Simulation summary

Hf4ZrC4N (R3m), neutral interstitial N (N_i), 40-atom supercell, elemental reference states by DFT-LDA (remark: doubtful: it includes the strain energy of another functional's geometry) => formation energy 1.4 eV
YbCoIn5 (P4/mmm), neutral vacancy on the In sublattice (VIn) (11-fold site), 28-atom supercell, elemental reference states by GGA-PBEsol => formation energy 1.4 eV
Ir2RhAl3 (P4/mmm), neutral antisite Al on the Ir sublattice (AlIr), 24-atom supercell, elemental reference states by GGA-PBEsol => formation energy 2.4 eV
Na2HgSe2 (I4/mmm), neutral Hg-on-Se antisite, 25-atom cell, from the pure elements by r²SCAN (remark: doubtful: it includes the strain energy of another functional's geometry) => formation energy 1.7 eV
Mg2Cd4S3Se3 (P3m1), neutral vacancy on the Se sublattice (VSe) (next to 1 Cd and 3 Mg), 48-atom supercell, elemental reference states by r²SCAN => formation energy 3.9 eV
CdZn3O4 (R-3m), neutral Zn-on-Cd antisite, 32-atom cell, from the pure elements by SevenNet-0 (machine-learned potential) => formation energy -0.5 eV
Ti3Ir2Pd (P4/mmm), neutral antisite Pd on the Ir sublattice (PdIr), 24-atom supercell, elemental reference states by vdW-DF2 (remark: doubtful: it includes the strain energy of another functional's geometry) => formation energy 0.9 eV
Sc4CoSb (C2/c), neutral antisite Sb on the Sc sublattice (SbSc) (13-fold site), 24-atom supercell, elemental reference states by r²SCAN => formation energy -2.0 eV
Sb6S4Te5, neutral antisite Te on the S sublattice (TeS) (site 1 of 4) in a sheet, 30-atom supercell, elemental reference states by SevenNet-l3i5 (machine-learned potential) => formation energy -0.1 eV
Ti5Nb3C4 (Cm), neutral vacancy on the Nb sublattice (VNb) (site 2 of 2), 24-atom supercell, elemental reference states by r²SCAN => formation energy 3.9 eV
NaBaHgSb (F-43m), neutral Ba vacancy, 32-atom cell, from the pure elements by r²SCAN (remark: doubtful: two programs disagree under PBEsol) => formation energy 3.3 eV
CdZn5S5Se (Cm), neutral antisite Se on the S sublattice (SeS) (site 3 of 5), 36-atom supercell, elemental reference states by rVV10 (remark: doubtful: it includes the strain energy of another functional's geometry) => formation energy 0.6 eV
RuFeTe4 (P2/m), neutral vacancy on the Fe sublattice (VFe), 24-atom supercell, elemental reference states by SevenNet-0 (machine-learned potential) => formation energy 0.3 eV
Ag4SnSe5 (I4/m), neutral antisite Se on the Ag sublattice (SeAg), 40-atom supercell, elemental reference states by optPBE-vdW (remark: doubtful: it includes the strain energy of another functional's geometry) => formation energy 0.5 eV
In2Ga2PAs3 (Pm), neutral vacancy on the In sublattice (VIn) (site 3 of 4), 32-atom supercell, elemental reference states by PET-OMat-S (machine-learned potential) => formation energy 2.9 eV
NiCu5In2 (P4/mmm), neutral O at an interstitial site (O_i), 32-atom supercell, elemental reference states by r²SCAN => formation energy -0.5 eV
Cu8In3Sn (P3m1), neutral vacancy on the In sublattice (VIn) (next to 12 Cu and 4 In), 36-atom supercell, elemental reference states by SOGGA (remark: doubtful: it includes the strain energy of another functional's geometry) => formation energy 0.8 eV
SrGa6 (P4/mmm), neutral interstitial Sr (Sr_i), in the strontium-rich limit, using a cell of 28 atoms by r²SCAN (remark: doubtful) => formation energy 3.3 eV
AgGa3Al (P63mc), neutral vacancy on the Ga sublattice (VGa) (next to 3 Al and 9 Ga), 40-atom supercell, elemental reference states by DFT-LDA (remark: doubtful: it includes the strain energy of another functional's geometry) => formation energy 0.5 eV
MgScZr2 (Pmm2), neutral antisite Mg on the Sc sublattice (MgSc), 32-atom supercell, elemental reference states by GGA-PBEsol => formation energy 0.2 eV
Y2SiMoO8 (C2), neutral interstitial Mo (Mo_i), 24-atom supercell, elemental reference states by r²SCAN (remark: doubtful) => formation energy 3.1 eV
RuPtNi2Al4 (P4mm), neutral vacancy on the Pt sublattice (VPt), 32-atom supercell, elemental reference states by HSE (remark: doubtful: it includes the strain energy of another functional's geometry) => formation energy 2.1 eV
Ti2VPd9 (P4/mmm), neutral vacancy on the Pd sublattice (v_Pd) (site 1 of 4), 48-atom supercell, elemental reference states by r²SCAN => formation energy 2.1 eV
Sc4CSe3 (Cmmm), neutral vacancy on the C sublattice (VC), 32-atom supercell, elemental reference states by r²SCAN+D3(BJ)-ATM => formation energy 2.4 eV
Mn5FeGe3 (P63/mcm), neutral Ge vacancy, 36-atom cell, from the pure elements by optB86b-vdW (remark: doubtful: it includes the strain energy of another functional's geometry) => formation energy 1.8 eV
W2Re2SSe7 (P1), neutral F interstitial, 24-atom cell, from the pure elements by r²SCAN (remark: doubtful: it includes the strain energy of another functional's geometry) => formation energy -1.9 eV
Ca2PtO4 (Cmmm), neutral vacancy on the Ca sublattice (VCa), 28-atom supercell, elemental reference states by MACE-MPA-0 (machine-learned potential) => formation energy 6.8 eV
Ba2ScFeO6 (Fm-3m), neutral vacancy on the Sc sublattice (VSc), 40-atom supercell, elemental reference states by N12 (remark: not the ground state; doubtful: it includes the strain energy of another functional's geometry) => formation energy 10.9 eV
LiTi3O6 (R3), neutral Ti-on-Li antisite, 40-atom cell, from the pure elements by mBEEF (remark: doubtful: it includes the strain energy of another functional's geometry) => formation energy 0.6 eV
In4Al4As5Sb3 (Cm), neutral antisite Al on the As sublattice (AlAs) (site 3 of 5), 32-atom supercell, elemental reference states by r²SCAN (remark: doubtful) => formation energy 2.1 eV
RbFeGaF6 (P312), neutral F vacancy, 27-atom cell, from the pure elements by BLYP (remark: doubtful: it includes the strain energy of another functional's geometry) => formation energy 3.9 eV
TiWB2 (Pmc21), neutral interstitial B (B_i), 32-atom supercell, elemental reference states by r²SCAN => formation energy 3.9 eV